Simulation summary

PBEsol on r²SCAN+rVV10 geometries gives a slab model of the monoclinic ZrO₂ (001) surface (P21/c, free-standing, 6 cation layers) (2×1 cell, bare, 1 Ta on Zr sites and 1 N on O sites per 54 Å² cell, dopants in the second cation layer) (remark: the same calculation in r2SCAN+rVV10 missed its lab check) a segregation energy from the film center, negative if favorable of -0.088 eV per Ta.